DFT results

crystal & space group & theory & remark & net magnetic moment [μB/atom] \\
\hline
SrLa3Ni2O8 & Amm2 & r2SCAN+U & the magnetic order is undecided & 0.21 \\
orthorhombic Ba2CaGe2 & Pnma & r²SCAN & - & 0.00 \\
AlSe & P63/mmc & r2SCAN+rVV10 & - & 0.00 \\
monoclinic Al2Ge3N4 & P21 & r²SCAN & - & 0.00 \\
BaAg2Ge2 & I4/mmm & r²SCAN & - & 0.00 \\
AlNbN2 & P63/mmc & r²SCAN & - & 0.00 \\
orthorhombic BiAl3Te3 & Cmc21 & r2SCAN+rVV10 & - & 0.00 \\
cubic TaO & Pm-3m & r²SCAN & - & 0.00 \\
tetragonal Al2Hf3N5 & I4/mmm & r²SCAN & - & 0.00 \\
tetragonal Zr3Co2Pd2In2Sb & I-4m2 & BEEF-vdW & the magnetic order is undecided & 0.24 \\
TiVO4(NO3) & Pcca & r2SCAN+rVV10 & - & 0.00 \\
triclinic SrCoO2F & P-1 & r2SCAN+U & - & 0.00 \\
triclinic Ag2HfTiO5 & P-1 & r²SCAN & - & 0.00 \\
tetragonal Hf2SiAs3 & P-4m2 & r²SCAN & - & 0.00 \\
monoclinic La2ZrO5 & C2/m & r²SCAN & - & 0.00 \\
AuGaHfO3 & Pbca & r²SCAN & - & 0.00 \\